Within r2SCAN+rVV10, a C atom (bonded to H, 2 C and Y; one of 15 alike) of gaseous tris(cyclopentadienyl)yttrium (YCp3) (single molecule in vacuum) is found to have a bond length C-H of 1.08 Å, a shortest bond length C-C of 1.41 Å, a longest bond length C-C of 1.42 Å and a bond length C-Y of 2.66 Å.

Within harmonic transition-state theory on optB88-vdW//rev-vdW-DF2, the conversion of adsorbed CHCHCC(C)O and adsorbed oxygen into adsorbed CCHCC(C)O and adsorbed OH on Ir(211) (remark: the same calculation in rev-vdW-DF2 missed its lab check on barriers) is found to have a log10 of the forward rate constant in s⁻¹ (200 °C, per site at unit coverages) of -8.2, a log10 of the forward rate constant in s⁻¹ (300 °C, per site at unit coverages) of -4.6, a log10 of the forward rate constant in s⁻¹ (400 °C, per site at unit coverages) of -2.0 and a log10 of the backward rate constant in s⁻¹ (300 °C, per site at unit coverages) of -1.1.

Within r2SCAN+rVV10, a 5-atom Ir cluster on monolayer MoS2 (lowest flat-lying form) (remark: the flat form isn't level) is found to have a shortest Ir-Ir distance within the cluster of 2.49 Å, a shortest distance to a surface S atom of 2.17 Å, a net Bader charge on the cluster of 0.34 e, a net Hirshfeld spin moment on the cluster of 2.6 μB and an adhesion energy against the free cluster frozen in this shape (positive if bound) of 6.66 eV.

Interstitial H at the coherent twin boundary on (111) in C (space group Fd-3m) (charge +1) was studied in r2SCAN, where its Bader charge of H (on the lowest site in the fault) equals -0.05 e, its distance from H to its nearest atom (on the lowest site in the fault) equals 1.129 Å, its Bader charge of H (far from the fault) equals -0.05 e and its distance from H to its nearest atom (far from the fault) equals 1.128 Å.

An O atom (neighbours Ga at 1.80 Å (which has 3 O), Zn at 1.91 Å (4 O), Zn at 1.96 Å (4 O); 2.73 Å from the defect) at an O vacancy holding one H (charge -1; as H on metal; the missing O was bonded to 2 In, 1 Ga and 1 Zn; nearest metals Ga at 2.0 Å, In at 2.2 Å, In at 2.2 Å, Zn at 2.3 Å and In at 3.4 Å) in amorphous In-Ga-Zn oxide (In:Ga:Zn = 5:1:3) was studied in HSE06 on r2SCAN geometries (remark: such values missed their lab check; a learned potential made the glass; it may ionize in a larger cell; metals trap two of the electrons, and in HSE06 such forms are almost never as stable as charge +1), where its quadrupole coupling C_Q of ¹⁷O equals 5.26 MHz and its field-gradient asymmetry η equals 0.81.

gaseous PMe⁻ (anion of: methylphosphorus) was studied in ωB97M-V//ωB97X-D3(BJ), where its ground-state spin multiplicity equals 2.

Within LDA, wurtzite-structure AlN with 8.33% of its cation sites occupied by In ((0001) film, +3% biaxial strain, one Al44In4N48 SQS, lowest-barrier unconstrained switching path found, 48 f.u.) (remark: not checked against measurements) is found to have a switching barrier of 78.7 meV per formula unit.

Within ωB97M-V//ωB97X-D3(BJ), the gas-phase dissociative ionization e⁻ + NiCl2(NHMe2) → NiCl(NHMe2)⁺ + Cl + 2 e⁻ (remark: not checked against measurements) is found to have a thermochemical threshold energy at 0 K of 10.97 eV.

the intermediate in the aqueous cleavage of the Ge-O bond of Ge(OH)3-OGe(OH)3 (a cluster model of GeO2) by H3PO4 (3 further explicit waters, etchant at 1 mol/L, associative path; at this point: adduct) was studied in B3LYP-D4/C-PCM, where its Ge-O distance (bond to the leaving group) equals 1.797 Å.

A substitutional arsenic dopant in Si-I (charge +1, atom: Si with 3 Si at 2.36 Å and 1 As at 2.42 Å, 2.4 Å from the defect) was studied in PBEsol ΔSCF on r2SCAN geometries (remark: such values missed their lab check; one k-point can split like atoms by about 0.3 eV; the frozen core may make Si's shifts 10 to 20% too large), where its core-level Si 2p binding-energy shift (relative to the perfect crystal) equals 0.73 eV.

a 6-atom Ir cluster on the β-Si3N4(10-10) surface terminated by 4.5 NH2 and 4.5 NH per nm² (unreacted with the surface) was studied in HSE06+D3(BJ)//r2SCAN+rVV10 (remark: the same calculation in r2SCAN+rVV10 missed its lab check; may include a change of the surface itself; an atom lies within the surface; the flat form isn't level), where its energy of the heaped or upright form less the flat-lying form equals -1.06 eV.

dissociative electron attachment to gas-phase HfF4(AsH3) yielding F⁻ and HfF3(AsH3) was studied in ωB97M-V//ωB97X-D3(BJ) (remark: not checked against measurements), where its thermochemical threshold energy at 0 K equals 3.68 eV.

Within LDA, a 3-layer stack of InSe in AbbA CaaC AbbA stacking (site order bottom to top, uppercase = anion, E_ext = D/ε0 along +z (up), fixed ions, ΔV = V_vac(top) − V_vac(bottom), bare E_ext drop excluded) (remark: not checked against measurements) is found to have an electrostatic potential step at -2 V/nm of -4378.7 mV, an electrostatic potential step at -1 V/nm of -2190.6 mV, an electrostatic potential step at -0.4 V/nm of -876.2 mV, an electrostatic potential step at 0 V/nm of 0.0 mV, an electrostatic potential step at 0.4 V/nm of 876.2 mV and an electrostatic potential step at 1 V/nm of 2190.6 mV.

the gas-phase reaction RuO4 + SiF(OSiH3)3 → RuO3(OSi(OSiH3)3)F (second reactant: a molecular model of a fluoride; surface modeled: silica) was studied in ωB97M-V//ωB97X-D3(BJ) (remark: not checked against measurements; a species has a lower, rearranged form), where its reaction enthalpy at 298 K equals 138.7 kJ/mol, its Gibbs energy of reaction at 100 °C and 1 bar equals 196.9 kJ/mol, its Gibbs energy of reaction at 200 °C and 1 bar equals 213.4 kJ/mol, its Gibbs energy of reaction at 300 °C and 1 bar equals 229.8 kJ/mol and its Gibbs energy of reaction at 400 °C and 1 bar equals 246.1 kJ/mol.

Within r2SCAN+rVV10, polar orthorhombic (Pca21) HfO2 with N on 6.25% of the anion sites and compensating vacancies on 3.12% of the O sites (stress-free, Hf32O58N4 cell, lowest unconstrained path found for polarization reversal in 32 formula units) (remark: not checked against measurements) is found to have a switching barrier of 31.3 meV per formula unit.

(2,4-dimethylpentadienyl)(ethylcyclopentadienyl)ruthenium adsorbed on TiN(111), with a full layer of O in the places of the next N (coverage 1.08 per nm², intact) was studied in r2SCAN+rVV10 (remark: an idealized termination; a bond of the surface opens), where its net Bader charge on the adsorbate equals 0.27 e and its work function change on adsorption equals -3.59 eV.